Computed values

MgCd3S2Se2 [R3m], +3% biaxial strain in the (0001) plane, other dimensions held by PET-MAD-S 1.6 (machine-learned potential) → energy difference ΔE with respect to the unstrained lattice 18.07 meV atom⁻¹, average in-plane stress (σxx + σyy)/2 (tensile > 0) 4.306 GPa
BaZnSb2 [P4/nmm], +2.4% biaxial strain in the (001) plane, other dimensions held by PET-OMAD-S (machine-learned potential) → energy difference ΔE with respect to the unstrained lattice 10.64 meV atom⁻¹, average in-plane stress (σxx + σyy)/2 (tensile > 0) 2.270 GPa